When Al,V co-doped antipolar orthorhombic Pbca ZrO2 with 3.12% Al and 3.12% V on the cation sites (stress-free, one quasi-random Zr30AlVO64 cell) is calculated with r²SCAN+rVV10, the Bader charge of Al (average) is 2.60 e, the Bader charge of Zr (average) is 2.69 e, the Bader charge of V (average) is 2.33 e and the Bader charge of O (average) is -1.34 e. When Ca+Si co-substituted rocksalt Al0.75Sc0.25N (cation-site fractions: 2.08% Ca, 2.08% Si) (stress-free, one quasi-random Al34Sc12SiCaN48 cell) is calculated with r²SCAN+rVV10, the Bader charge of Al (average) is 2.53 e, the Bader charge of Sc (average) is 1.89 e, the Bader charge of Ca (average) is 1.36 e, the Bader charge of Si (average) is 3.10 e and the Bader charge of N (average) is -2.35 e. We ran r²SCAN+rVV10 on zb-Al0.67Sc0.33N:Ca,Hf with Ca on 4.17% and Hf on 4.17% of cation sites (stress-free, one quasi-random Al28Sc16Hf2Ca2N48 cell) and found that its Bader charge of Al (average) is 2.48 e, its Bader charge of Sc (average) is 1.86 e, its Bader charge of Ca (average) is 1.42 e, its Bader charge of Hf (average) is 2.29 e and its Bader charge of N (average) is -2.22 e. We ran r²SCAN+rVV10 on Ca+Ge co-substituted rocksalt AlN (cation-site fractions: 4.17% Ca, 4.17% Ge) (stress-free, one quasi-random Al44Ca2Ge2N48 cell) and found that its Bader charge of Al (average) is 2.54 e, its Bader charge of Ge (average) is 2.17 e, its Bader charge of Ca (average) is 1.36 e and its Bader charge of N (average) is -2.48 e. We ran r²SCAN+rVV10 on rock salt AlN with Mg on 16.7% of the cation sites and Sn on 16.7% of the cation sites (stress-free, one quasi-random Al32Mg8Sn8N48 cell) and found that its Bader charge of Al (average) is 2.53 e, its Bader charge of Sn (average) is 2.24 e, its Bader charge of Mg (average) is 1.72 e and its Bader charge of N (average) is -2.35 e. When Mg+Sn co-substituted rocksalt AlN (cation-site fractions: 25% Mg, 25% Sn) (stress-free, one quasi-random Al24Mg12Sn12N48 cell) is calculated with r²SCAN+rVV10, the Bader charge of Al (average) is 2.52 e, the Bader charge of Sn (average) is 2.22 e, the Bader charge of Mg (average) is 1.72 e and the Bader charge of N (average) is -2.24 e. When h-BN-like Al0.75Sc0.25N with 6.25% Hf and 2.08% compensating vacancies on the cation sublattice, constrained to be planar (clamped to the wurtzite phase's (0001) plane at 0% biaxial strain, one quasi-random Al32Sc12Hf3N48 cell) is calculated with r²SCAN+rVV10, the Bader charge of Al (average) is 2.52 e, the Bader charge of Sc (average) is 1.86 e, the Bader charge of Hf (average) is 2.33 e and the Bader charge of N (average) is -2.29 e. When layered hexagonal (held flat) AlN with Mg on 8.33% of the cation sites and Zr on 8.33% of the cation sites (clamped to the wurtzite phase's (0001) plane at -1% biaxial strain, one quasi-random Al40Mg4Zr4N48 cell) is calculated with r²SCAN+rVV10, the Bader charge of Al (average) is 2.52 e, the Bader charge of Mg (average) is 1.70 e, the Bader charge of Zr (average) is 2.29 e and the Bader charge of N (average) is -2.43 e. When Al-substituted ZrO2 in the tetragonal P42/nmc structure (6.25% of cation sites, filled layer by layer in adjacent planes normal to the polar phase's c axis) with charge-balancing vacancies on 1.56% of the O sublattice (stress-free, Zr30Al2O63 cell) is calculated with r²SCAN+rVV10, the Bader charge of Al (average) is 2.59 e, the Bader charge of Zr (average) is 2.69 e and the Bader charge of O (average) is -1.36 e. We ran r²SCAN+rVV10 on polar orthorhombic Hf0.5Zr0.5O2 (space group Pca2_1) with 12.5% of the cations replaced by Al and 6.25% by Mo (stress-free, one quasi-random Hf13Zr13Al4Mo2O64 cell) and found that its Bader charge of Al (average) is 2.59 e, its Bader charge of Hf (average) is 2.73 e, its Bader charge of Zr (average) is 2.69 e, its Bader charge of Mo (average) is 2.84 e and its Bader charge of O (average) is -1.35 e. When Ca+Ge co-substituted rocksalt AlN (cation-site fractions: 16.7% Ca, 16.7% Ge) (stress-free, one quasi-random Al32Ca8Ge8N48 cell) is calculated with r²SCAN+rVV10, the Bader charge of Al (average) is 2.51 e, the Bader charge of Ge (average) is 2.04 e, the Bader charge of Ca (average) is 1.41 e and the Bader charge of N (average) is -2.25 e. When Al/P co-substituted Hf0.5Zr0.5O2 (monoclinic, P21/c) with cation fractions of 6.25% and 6.25%, respectively (stress-free, one quasi-random Hf14Zr14Al2P2O64 cell) is calculated with r²SCAN+rVV10 (remark: a more distorted form of the stress-free monoclinic phase is lower), the Bader charge of Al (average) is 2.59 e, the Bader charge of Hf (average) is 2.72 e, the Bader charge of Zr (average) is 2.68 e, the Bader charge of P (average) is 3.87 e and the Bader charge of O (average) is -1.38 e.